{"compound": "rhombohedral ReSTe", "space_group": "#160", "system": "2D sheet, 1 layer", "method": "r2SCAN+rVV10", "average DOS within approximately ±0.2 eV of the Fermi level [states/eV per atom]": 0.864}
{"compound": "CoSi2", "system": "(110) film, about 9 Å thick", "method": "DFT-PBEsol", "average DOS within approximately ±0.2 eV of the Fermi level [states/eV per atom]": 0.543}
{"compound": "AgAl", "space_group": "R-3m", "system": "(11-20) surface, 8.9 Å film", "method": "optB88-vdW", "average DOS within approximately ±0.2 eV of the Fermi level [states/eV per atom]": 0.409}
{"compound": "orthorhombic InSb(010) surface", "space_group": "#59", "system": "12.2 Å film", "method": "optB86b-vdW", "average DOS within approximately ±0.2 eV of the Fermi level [states/eV per atom]": 0.575}
{"compound": "cubic Nb(110) surface", "space_group": "#229", "system": "7.0 Å film", "method": "DFT-PBEsol", "average DOS within approximately ±0.2 eV of the Fermi level [states/eV per atom]": 1.381}
{"compound": "delta-NbNi3(100) surface", "system": "8.4 Å film", "method": "DFT-r2SCAN", "average DOS within approximately ±0.2 eV of the Fermi level [states/eV per atom]": 0.716}
{"compound": "cubic CoTi(110) surface", "space_group": "#221", "system": "4.2 Å film", "method": "RPBE", "remark": "doubtful", "average DOS within approximately ±0.2 eV of the Fermi level [states/eV per atom]": 0.923}
{"compound": "TaTiSi4", "space_group": "F222", "method": "DFT-PBE", "average DOS within approximately ±0.2 eV of the Fermi level [states/eV per atom]": 0.255}